Calculated properties

r²SCAN run on Cu Σ13(510) GB + S_i (site 1) + 2 Cu vacancies (loose site, tight site) finished: segregation energy per defect = -0.873 eV, excess volume per unit area = 1.10 Å, area-specific resistance (ASR) = 0.5737 fΩ m²
LDA (Quantum ESPRESSO, on a learned potential's structure) run on a Σ3(112) grain boundary in Mo with S for its tight atom, in a 2-fold cell finished: segregation energy per defect = -0.857 eV
PET-MAD (a learned potential) run on Ru (20-21) GB containing a vacancy at its loose site finished: segregation energy per defect = -0.206 eV, boundary energy γ = 2.19 J m⁻², excess volume per unit area = 0.643 Å